formula; system; functional; Mo Hirshfeld charge (product) [e]; B Hirshfeld charge (product) [e]
gas-phase addition MoO2(acac)2 + BH3 → MoH(O)(BH2O)(acac)2; acac: acetylacetonate; ωB97X-D3(BJ); 0.88; 0.15